Formula	Case	Functional	Remark	log10 of the upper limit to the high-pressure-limit rate constant (s⁻¹) at 200 °C	log10 of the upper limit to the high-pressure-limit rate constant (s⁻¹) at 300 °C	log10 of the upper limit to the high-pressure-limit rate constant (s⁻¹) at 400 °C
the gas-phase reaction Ti(NMe2)3(OSiMe3) → Ti(NMe2)3 + OSiMe3	-	a collision-limit estimate on ωB97M(2)//PBE0-D3(BJ)	not checked against measurements	-39.2	-28.9	-21.7
gas-phase reaction LaCp2(SiMe3) → LaCp2 + SiMe3	-	a collision-limit estimate on PBE0-D3(BJ)	not checked against measurements	-5.5	-1.2	1.7
gas-phase reaction Si(OMe)4 → Si(OMe)3 + OMe	-	a collision-limit estimate on CCSD(T)//PBE0-D3(BJ)	not checked against measurements	-38.3	-28.2	-21.1
gas-phase reaction Sn(NMe2)2(OiPr)2 → Sn(NMe2)2(OiPr) + OiPr	-	a collision-limit estimate on r2SCAN-D4//PBE0-D3(BJ)	not checked against measurements	-9.5	-4.2	-0.5
gas-phase reaction TiF4(NCMe) → TiF4 + MeCN	NCMe: acetonitrile	a collision-limit estimate on ωB97M-V//PBE0-D3(BJ)	not checked against measurements	11.5	12.4	13.1
the gas-phase reaction SiF3(NMe2) → SiF2(NMe2) + F	-	a collision-limit estimate on r2SCAN-D4//PBE0-D3(BJ)	not checked against measurements	-55.0	-42.4	-33.5
gas-phase reaction WF3 → WF2 + F	-	a collision-limit estimate on r2SCAN-D4//PBE0-D3(BJ)	not checked against measurements; spin-orbit coupling is treated only roughly; a ground state's spin is unsure	-47.8	-36.8	-29.0
the gas-phase reaction SiCl3Br → SiCl3 + Br	-	a collision-limit estimate on CCSD(T)//PBE0-D3(BJ)	not checked against measurements	-25.1	-17.7	-12.6
gas-phase reaction Rh(MeCp)(CO)2 → Rh(CO)2 + MeCp	-	a collision-limit estimate on r2SCAN-D4//PBE0-D3(BJ)	not checked against measurements	-18.5	-11.7	-6.9
gas-phase reaction Ca(EtCp)2 → Ca(EtCp) + EtCp	-	a collision-limit estimate on ωB97M(2)//PBE0-D3(BJ)	not checked against measurements	-21.9	-14.5	-9.3
gas-phase reaction [InBr]2 → 2 InBr	-	a collision-limit estimate on CCSD(T)//PBE0-D3(BJ)	not checked against measurements	7.1	8.8	9.9
gas-phase reaction V(NtBu)Me3 → V(NtBu)Me2 + Me	-	a collision-limit estimate on PBE0-D3(BJ)	not checked against measurements	-7.3	-2.8	0.3
gas-phase reaction RhCp(CO)(thf) → RhCp(thf) + CO	thf: tetrahydrofuran	a collision-limit estimate on PBE0-D3(BJ)	not checked against measurements	-5.3	-1.2	1.8
gas-phase reaction GeF3(OH) → GeF2(OH) + F	-	a collision-limit estimate on ωB97M-V//PBE0-D3(BJ)	not checked against measurements	-39.1	-29.2	-22.2
the gas-phase reaction AlF3(NHMe2) → AlF3 + HNMe2	-	a collision-limit estimate on CCSD(T)//PBE0-D3(BJ)	not checked against measurements	-2.5	1.1	3.6
gas-phase reaction TaI3 → TaI2 + I	-	a collision-limit estimate on CCSD(T)//PBE0-D3(BJ)	not checked against measurements; a ground state's spin is unsure	-19.7	-13.6	-9.3